First-principles data

Compound	Symmetry	System	Method	Work function Φ [eV]	experiment
TiNb2	C2/m	(001) surface	r²SCAN	4.56	-
hexagonal Nb$_{5}$Ge$_{3}$C(11$\bar{2}$2) slab	P6$_{3}$/mcm	-	r²SCAN	4.25	-
Ni2Ga2Ge	P-3m1	(02-21) surface, no spin	r²SCAN	4.50	-
monoclinic Ti$_{2}$NbC(1 1 $\bar{2}$) slab	C2/m	-	r²SCAN	4.16	-
K2Si	R-3m	(01-12) surface	r2SCAN+rVV10	2.13	-
tetragonal Sr$_{3}$Nb$_{2}$O$_{7}$(0 0 1) slab	I4/mmm	-	r²SCAN	1.84	-
tetragonal MgPt$_{5}$Si(1 1 2) slab	P4/mmm	-	r²SCAN	5.11	-
monoclinic La$_{2}$Co(4 0 $\bar{3}$) slab	C2/m	spin polarization neglected	r²SCAN	2.55	-
tetragonal La$_{2}$Zn$_{3}$Ga$_{5}$(1 1 1) slab	P$\bar{4}$m2	-	r²SCAN	3.88	-
rhombohedral Tm$_{4}$N$_{3}$S(01$\bar{1}$8) slab	R$\bar{3}$m	-	r²SCAN	1.89	-
double hexagonal close-packed lanthanum(10$\bar{1}$2) slab	-	-	r2SCAN+rVV10	3.01	La (P63/mmc): work function 3.4 eV
TbNi2P2	I4/mmm	(001) surface, no spin	r²SCAN	2.68	-
tetragonal SrMg$_{6}$Al$_{2}$(1 1 1) slab	P4/mmm	-	r2SCAN+rVV10	3.66	-
CaPdCu	Imma	(001) surface	r²SCAN	3.14	-
HfTi3	P6/mmm	(40-41) surface	r2SCAN+rVV10	3.44	-
orthorhombic ScSe$_{2}$S(0 1 0) slab	Cmcm	-	r2SCAN+rVV10	5.20	-
Ce2InO2	I4/mmm	(103) surface	r²SCAN	2.72	-
tetragonal Pd$_{5}$PtSi(1 0 1) slab	P4/mmm	-	r²SCAN	4.80	-
trigonal Co$_{3}$Si$_{2}$(11$\bar{2}$2) slab	P$\bar{3}$m1	spin polarization neglected	r²SCAN	4.87	-
hexagonal KMo$_{3}$Te$_{3}$(21$\bar{3}$0) slab	P6$_{3}$/m	-	r2SCAN+rVV10	3.64	-
cubic Mg$_{3}$ScO$_{4}$(2 1 1) slab	Pm$\bar{3}$m	-	r²SCAN	3.58	-
Ti4InN	C2/m	(101) surface	r²SCAN	3.71	-
cubic HfZrZn$_{2}$(2 1 0) slab	Fm$\bar{3}$m	-	r²SCAN	3.99	-
orthorhombic Ag$_{5}$Hg(1 5 1) slab	Cmmm	-	r2SCAN+rVV10	4.37	-
Pd3Bi2As	Cmc21	(310) surface	r²SCAN	4.38	-
orthorhombic Er$_{2}$CuGe$_{6}$(0 1 0) slab	Amm2	-	r²SCAN	4.11	-
orthorhombic IrGe(0 1 0) slab	Pnma	-	PBEsol	4.83	-
Fe4Ir	I4/m	(501) surface	r²SCAN	4.23	-
cubic Sc$_{6}$In$_{2}$O(3 1 1) slab	Fm$\bar{3}$m	-	r²SCAN	3.47	-
cubic ScHfOs$_{2}$(3 1 1) slab	Fm$\bar{3}$m	-	r²SCAN	3.53	-
hexagonal OsSb(10$\bar{1}$0) slab	P6$_{3}$/mmc	-	r²SCAN	4.86	-
rhombohedral Hf$_{6}$InN(10$\bar{1}$1) slab	R$\bar{3}$	-	r²SCAN	3.77	-